CCSD(T)//ωB97X-D3(BJ) predicts that the Cl⁻ + Si(CF₃)Cl₂⁺ ion-pair channel of gas-phase Si(CF₃)Cl₃ under electron impact (remark: not checked against measurements) has a thermochemical threshold at 0 K of 9.47 eV.
PBE0-D3(BJ)//ωB97X-D3(BJ) gives the gas-phase ion-pair formation e⁻ + Ru(dmbd)(CO)3 → Ru(CO)3⁻ + dmbd⁺ + e⁻ (dmbd: 2,3-dimethylbutadiene) (remark: not checked against measurements) a thermochemical threshold at 0 K of 9.29 eV.
ωB97M-V//ωB97X-D3(BJ) gives dissociative electron capture by gaseous AsO(OH)₂ to give As(OH)₂⁻ and atomic oxygen (remark: not checked against measurements) a thermochemical threshold at 0 K of 2.74 eV.
r2SCAN-D4//ωB97X-D3(BJ) gives the gas-phase dissociative ionization e⁻ + Te(OH)(OEt) → Te(OH)⁺ + OEt + 2 e⁻ (remark: not checked against measurements; a structure keeps a stray imaginary mode) a thermochemical threshold at 0 K of 10.71 eV.
CCSD(T)//ωB97X-D3(BJ) gives the gas-phase dissociative ionization e⁻ + Zr(OH) → Zr⁺ + OH + 2 e⁻ (remark: not checked against measurements; an atom's spin-orbit lowering may be too small) a thermochemical threshold at 0 K of 11.92 eV.
ωB97M-V//ωB97X-D3(BJ) gives the gas-phase ion-pair formation e⁻ + SiMe(OH)3 → Si(OH)3⁺ + CH3⁻ + e⁻ (remark: not checked against measurements) a thermochemical threshold at 0 K of 10.76 eV.
B2GP-PLYP-D3(BJ)//ωB97X-D3(BJ) predicts that the gas-phase dissociative electron attachment e⁻ + Si(iPr)Cl3 → Si(iPr)Cl2⁻ + Cl (remark: not checked against measurements) has a thermochemical threshold at 0 K of 2.57 eV.
CCSD(T)//ωB97X-D3(BJ) gives gas-phase negative ion formation via e⁻ + TiF(NH₂) → Ti(NH₂) + F⁻ (remark: not checked against measurements) a thermochemical threshold at 0 K of 3.29 eV.
CCSD(T)//ωB97X-D3(BJ) predicts that the gas-phase dissociative ionization e⁻ + B(tBu)Cl2 → BCl2⁺ + tBu + 2 e⁻ (remark: not checked against measurements) has a thermochemical threshold at 0 K of 11.52 eV.
PBE0-D3(BJ)//ωB97X-D3(BJ) gives the gas-phase dissociative ionization e⁻ + HfCpH → HfH⁺ + Cp + 2 e⁻ (remark: not checked against measurements; a ground state's spin is unsure; a structure keeps a stray imaginary mode) a thermochemical threshold at 0 K of 11.37 eV.
ωB97M-V//ωB97X-D3(BJ) gives the gas-phase dissociative ionization e⁻ + POF → PO + F⁺ + 2 e⁻ (remark: not checked against measurements) a thermochemical threshold at 0 K of 23.11 eV.
ωB97M-V//ωB97X-D3(BJ) predicts that the gas-phase ion-pair process e + N₂F₂ → NF⁺ + NF⁻ + e (parent molecule: difluorodiazene) (remark: not checked against measurements) has a thermochemical threshold at 0 K of 15.89 eV.